First-principles data

1. NbGeAs (P4/nmm): MS0 E_form -0.52 eV per atom
2. SiNH6F (R3m): PBEsol+D3 volume per atom 9.5 Å3/atom